trigonal Hg1 S1 [P3$_1$21] was studied in PBEsol, where its lattice constant a equals 3.868 angstrom, its cell length c equals 9.497 angstrom, its density equals 9.417 g cm⁻³ and its average distance from each atom to its closest neighbor equals 2.651 angstrom. Experimentally, it has a = 4.149, c = 9.504 Å (α, cinnabar) and a density of 8.1 g/cm³ (trigonal, red, 293 K).
hexagonal Ag1 C12 Li1 [P6/mmm] was studied in MACE-MPA-0 (machine-learned potential) (remark: doubtful: it relaxed to a cell whose proportions differ from the given one's by over 8%), where its lowest zone-center optical phonon frequency (negative if imaginary) equals -242.0 cm^-1.
cubic Mg1 S8 Y4 Zn1 [F$\bar{4}$3m] (+1.5% uniaxial deformation along [111]) was studied in r2SCAN, where its total energy per atom referenced to zero strain equals 1.457 meV per atom and its uniaxial stress (tension positive) equals 1.326 GPa.
Within PBEsol, vacancy-ordered double perovskite Cs$_2$TeCl$_6$ [Fm$\bar{3}$m] (-1.5% [110] uniaxial strain, lateral dimensions fixed) is found to have a total energy per atom referenced to zero strain of 0.467 meV per atom and a uniaxial stress (tension positive) of -0.328 GPa.